First-principles data

LiZr2N3 [C2/m], gap: HSE06, wavelength: 589, thickness: 500 by HSE06, changed by as much as spin-orbit coupling changes PBE's => calculated Eg^SOC 1.47 eV